Simulation summary

Task: estimate the r2SCAN on HSE06 geometries result for the B_C-B_C complex in zinc-blende silicon carbide (3C polytype, charge +1, spin 1/2, about Cs symmetry, nucleus: Si with 2 C at 1.83 to 1.84 Å and 2 B at 1.98 Å, 1.98 Å from the atom with the most spin) (remark: probably depends on the cell's size; the isotropic part lacks core polarization).
Answer: isotropic ²⁹Si hyperfine coupling a 7.50 MHz and axial ²⁹Si hyperfine coupling b (A∥ = a + 2b) 2.44 MHz